Calculated properties

With DFT (r2SCAN), we obtain for an isolated Cr impurity in Ta5HfC6 in C2/m a solution energy of Cr on the Hf site of 0.18 eV, a ΔH_sol(Cr on Hf site) at saturation of 0.19 eV and a ΔV per Cr-for-Hf substitution of -4.7 Å³.